[r²SCAN] FeIr3 (space group Pm-3m): density = 19.05 g/cm³, energy above competing phases = 31 meV/atom, cohesive energy = 6.59 eV/atom, states at Fermi level = 0.93 per eV per atom; vs experimental value: density = 19.3 g/cm³ (chengdeite, X-ray density)
[r²SCAN] U3Si2 (space group P4/mbm): density = 11.68 g/cm³, cohesive energy = 5.42 eV/atom, states at Fermi level = 1.19 per eV per atom; vs experimental value: density = 12.2 g/cm³ (tetragonal, theoretical density)
[r2SCAN+rVV10] SnThNa2Se4 (space group P2/m): density = 5.47 g/cm³, energy above competing phases = 32 meV/atom, cohesive energy = 4.27 eV/atom
[GGA-PBE] ZrNCl (space group R-3m): density = 3.98 g/cm³, energy above competing phases = -167 meV/atom, cohesive energy = 6.14 eV/atom
[r2SCAN+rVV10] TmNaRb2Cl6 (space group Fm-3m): density = 3.34 g/cm³, energy above competing phases = -9 meV/atom
[r2SCAN+U] Ni4KF12 (space group R-3): density = 4.03 g/cm³, energy above competing phases = 59 meV/atom
[r²SCAN] Ti2Cu2In (space group I4/mmm), no spin: density = 7.23 g/cm³, cohesive energy = 4.03 eV/atom, states at Fermi level = 0.844 per eV per atom
[r²SCAN] LaCs3Cl6 (space group Fm-3m): density = 2.84 g/cm³, energy above competing phases = 85 meV/atom, cohesive energy = 3.81 eV/atom
[r2SCAN+rVV10] Zn2CuCs3As3 (space group P-62m), no spin: density = 5.14 g/cm³, cohesive energy = 2.58 eV/atom, states at Fermi level = 0.205 per eV per atom
[r2SCAN+rVV10] Zn4Cs3Sb5O18 (space group R32): density = 4.97 g/cm³, energy above competing phases = 48 meV/atom, cohesive energy = 4.17 eV/atom
[r2SCAN+U] V2SiO5 (space group Fddd): density = 3.88 g/cm³, energy above competing phases = -17 meV/atom
[r²SCAN] Ni9Ti2Hf (space group P6_3/mmc): density = 9.42 g/cm³, energy above competing phases = 17 meV/atom, cohesive energy = 5.26 eV/atom, states at Fermi level = 0.26 per eV per atom